DFT results

[HSE06-D3(BJ)//r2SCAN+rVV10] α-cristobalite SiO2(101) with 4.9 single silanols per nm², reaction O-SiMe2(NMe2)* + H2O → O-SiMe2(OH)* + HNMe2 (co-reactant's ligand exchange; following O-H* + SiMe2(NMe2)2 → O-SiMe2(NMe2)* + HNMe2; the grafted Si is bonded to one O of the surface), 1.63 nm² cell (remark: r2SCAN+rVV10 missed its lab check on barriers; a higher saddle may lie on the way): activation barrier relative to the adsorbed state = 1.04 eV, E_TS − E(separated reactants) = 0.29 eV, energy barrier of the reverse surface reaction, from adsorbed products = 0.68 eV
[r2SCAN+rVV10] amorphous HfO2 with 6.7 F per nm², ligand transfer F* + In(CH3)3 → CH3* + InF(CH3)2, which hands CH3 to a top Hf atom (originally bonded to 5 F and 1 O), 1.19 nm² cell (remark: this method missed its lab check on barriers; a higher saddle may lie on the way; a lower path may exist; one patch of a glass that a learned potential made; the barrier may be largely the molecule's release from another site; the surface is metastable, as it has a lower form): activation barrier relative to the adsorbed state = 0.85 eV, E_TS − E_separated reactants = -0.35 eV, transition-state energy relative to the adsorbed products = 0.17 eV
[ωB97M-V//r2SCAN+rVV10] Si(100)-(2×1):H with one H per dimer atom, reaction AsH3 → AsH2* + H* (opening one of the surface's Si-Si bonds), 1.18 nm² supercell (remark: r2SCAN+rVV10 missed its lab check on barriers): activation energy from the adsorbed state = 1.99 eV, energy of the transition state with respect to the separated reactants = 1.71 eV
[r2SCAN+rVV10] bare W(110) surface, reaction MoO2(acac)2 → MoO2(acac)* + acac* (MoO2(acac)2 = bis(acetylacetonato)dioxomolybdenum), 1.48 nm² supercell (remark: this method missed its lab check on barriers; a higher saddle may lie on the way; other bonds change too; the adsorbed molecule has a nearly broken bond): activation energy from the adsorbed state = 0.82 eV
[r2SCAN+rVV10] Cl-covered Cu(111) (1.1 Cl atoms per nm² on the terrace), etch step *CuCl + *Cl → CuCl2(g) (the Cu is an adatom, and takes Cl from the terrace), 0.88 nm² surface cell (remark: not checked against measurements; a higher saddle may lie on the way; the saddle may be that of another motion): activation energy E_a = 0.19 eV, transition-state energy relative to the adsorbed products = 0.31 eV
[optB88-vdW//r2SCAN+rVV10] amorphous Al2O3 surface bearing 7.2 OH groups per nm², reaction C4H10O3P* + H* → C4H10 + HO3P* at a full inhibitor layer of butylphosphonic acid (bound by BuPO3H2 + OH* → PC4H10O3* + H2O; 5.4 per nm²), 1.11 nm² supercell (remark: r2SCAN+rVV10 missed its lab check on layers' densities and losses; a higher saddle may lie on the way; one patch of a glass that a learned potential made; other bonds change too; the slab has a lower form): activation energy barrier = 3.28 eV
[r2SCAN+rVV10] hydroxylated monoclinic-phase ZrO2 (-111), bridging OH site density 4.5 per nm², reaction (O)2Zr(C5H5)(NMe2)* + H2O → (O)2Zr(C5H5)(OH)* + HNMe2 (co-reactant's ligand exchange; following O-H* + ZrCp(NMe2)3 → O-Zr(C5H5)(NMe2)2* + HNMe2 and then O-H* + O-Zr(C5H5)(NMe2)2* → (O)2Zr(C5H5)(NMe2)* + HNMe2; the grafted Zr is bonded to three O of the surface), 1.33 nm² surface cell (remark: this method missed its lab check on barriers): activation barrier relative to the adsorbed state = 0.81 eV, E_TS − E(separated reactants) = -0.36 eV, energy barrier of the reverse surface reaction, from adsorbed products = 1.35 eV, maximum uphill energy along the full pathway through desorption, from any state to any later one = 1.33 eV
[HSE06-D3(BJ)//r2SCAN+rVV10] hydrogen-passivated germanium (111) surface, reaction PH3(g) + H* → PH2* + H2(g) (exchange with a surface group; the two bonds swap partners) at a surface Ge atom, 1.25 nm² surface cell (remark: not checked against measurements): activation barrier relative to the adsorbed state = 2.05 eV, E_TS − E(separated reactants) = 1.83 eV, energy barrier of the reverse surface reaction, from adsorbed products = 2.31 eV, maximum uphill energy along the full pathway through desorption, from any state to any later one = 2.05 eV
[optB88-vdW//r2SCAN+rVV10] Mo(110)-(2×1)-O (0.5 ML, threefold hollow sites), reaction aniline → C6H6N* + H* (by C-H scission, with the H going to the surface's O), 1.12 nm² supercell (remark: r2SCAN+rVV10 missed its lab check on barriers): activation energy from the adsorbed state = 1.23 eV, energy of the transition state with respect to the separated reactants = -0.13 eV
[HSE06-D3(BJ)//r2SCAN+rVV10] otherwise H-terminated Si(001)-(2×1) with a top layer of Ge, reaction Cl* + H* → HCl(g) (recombinative desorption) at the two atoms of one dimer (Ge-Cl and Ge-H), 2.36 nm² surface cell (remark: r2SCAN+rVV10 missed its lab check on barriers; no saddle was found): reaction barrier = 2.18 eV
[r2SCAN+rVV10] β-Si3N4(0001) terminated with 6.0 NH2 and 6.0 NH groups per nm², reaction N-SiH2I* + NH2 → N-SiHI* + NH3 (hydrogen abstraction by a radical; following N-H* + SiH2I2 → N-SiH2I* + HI; the grafted Si is bonded to one NH of the surface), 1.50 nm² supercell (remark: not checked against measurements): energy barrier relative to the adsorbed reactants = 0.08 eV, barrier height measured from the separated reactants = -0.17 eV, reverse energy barrier from the product state before desorption = 1.07 eV, maximum rise in energy from any state to a later one on the full reaction and desorption profile = 0.32 eV
[optB88-vdW//r2SCAN+rVV10] bare TiN(100) surface, reaction [C5H9O2]* + Ru(tmm)(CO)3 → [C5H9O2]Ru(tmm)(CO)2* + CO (Ru(tmm)(CO)3 = tricarbonyl(trimethylenemethane)ruthenium) at a full inhibitor layer of pivalic acid (bound by tBuCOOH → C5H9O2* + ½ H2; 3.9 per nm²), 1.78 nm² supercell (remark: not checked against measurements; from a constrained structure, not a true saddle; its electronic state is in doubt; the reference layer relaxed to a lower form): activation energy from the adsorbed state = 9.08 eV
[ωB97M-V//r2SCAN+rVV10] bare InP(001)(2×4) mixed-dimer surface, reaction Ga(C2H5)3(g) → Ga(C2H5)2* + C2H5* (dissociative adsorption; Ga(C2H5)2 goes to the P atom and C2H5 to the In atom) at the two atoms of one dimer (bare In and bare P), 2.77 nm² surface cell (remark: r2SCAN+rVV10 missed its lab check on barriers; a lower path may exist): activation barrier relative to the adsorbed state = 0.56 eV, E_TS − E(separated reactants) = -0.57 eV, reverse activation energy = 0.86 eV
[rev-vdW-DF2//r2SCAN+rVV10] bare C54-phase TiSi2(001), reaction HfCp(NMe2)3 → Hf(C5H5)(NMe2)2* + NMe2* (HfCp(NMe2)3 = (cyclopentadienyl)tris(dimethylamido)hafnium), 1.57 nm² supercell (remark: r2SCAN+rVV10 missed its lab check on barriers; a higher saddle may lie on the way; other bonds change too; the adsorbed molecule has a nearly broken bond; the slab has a lower form): activation energy from the adsorbed state = 0.00 eV
[HSE06-D3(BJ)//r2SCAN+rVV10] clean Si(001)-(2×1) surface, reaction PH3(g) → PH2* + H* (dissociative adsorption; PH2 goes to the Si atom and H to the Sn atom) at the two atoms of one dimer (bare Si and bare Sn), 2.36 nm² surface cell (remark: r2SCAN+rVV10 missed its lab check on barriers): activation barrier relative to the adsorbed state = 1.27 eV, E_TS − E(separated reactants) = -0.27 eV, reverse activation energy = 1.38 eV
[ωB97M-V//r2SCAN+rVV10] a-Si2N2O with NH2, OH and NH surface densities of 1.7, 3.4 and 3.4 nm⁻², reaction N-H* + Ge2H6 → N-GeH2(GeH3)* + H2, 1.18 nm² supercell (remark: r2SCAN+rVV10 missed its lab check on barriers; its edge-sharing tetrahedra may be unusually reactive; one patch of a glass that a learned potential made; the slab has a lower form): activation energy from the adsorbed state = 1.98 eV, energy of the transition state with respect to the separated reactants = 1.43 eV